{"compound": "(01-18) Bi4 Cu1 Lu2 Mg2 Ni1 surface", "space_group": "R3m", "method": "r2SCAN", "remark": "on the second side of (01−18), next to Lu and Ni", "r2SCAN dissociative adsorption energy of H2 (adjacent fragments) [eV]": -0.66}
{"compound": "(01-12) Hg7 Mg8 Ti1 surface", "space_group": "R3m", "method": "r2SCAN", "remark": "on the Mg3TiHg4 side of (01−12), next to Mg and Ti", "r2SCAN dissociative adsorption energy of H2 (adjacent fragments) [eV]": -0.09}
{"compound": "(110) Bi1 Ir2 Sb5 surface", "space_group": "C2/m", "method": "r2SCAN", "remark": "on the BiSb2 side of (110), next to Ir", "r2SCAN dissociative adsorption energy of H2 (adjacent fragments) [eV]": -0.61}
{"compound": "(01-11) Mg2 N2 Sr1 surface", "space_group": "P-3m1", "method": "r2SCAN", "remark": "on (01−11), next to N and Sr", "r2SCAN dissociative adsorption energy of H2 (adjacent fragments) [eV]": -0.77}
{"compound": "(100) Al1 Br3 La2 Y1 surface", "space_group": "P4/mmm", "method": "r2SCAN", "remark": "on the LaYAlBr side of (100), nearest to Al", "r2SCAN dissociative adsorption energy of H2 (adjacent fragments) [eV]": -0.93}
{"compound": "(101) Cr7 O12 Rb3 surface", "space_group": "C2/m", "method": "r2SCAN", "remark": "on (101), next to Cr", "r2SCAN dissociative adsorption energy of H2 (adjacent fragments) [eV]": -0.77}
{"compound": "(001) Ga1 Ge1 Rh1 Yb1 surface", "space_group": "Pnma", "method": "r2SCAN", "remark": "on (001), nearest to Ga and Ge", "r2SCAN dissociative adsorption energy of H2 (adjacent fragments) [eV]": -0.28}
{"compound": "(001) Pd1 Rh7 Te1 Zn6 surface", "space_group": "Pmm2", "method": "r2SCAN", "remark": "on the first side of (001), next to Rh", "r2SCAN dissociative adsorption energy of H2 (adjacent fragments) [eV]": -1.33}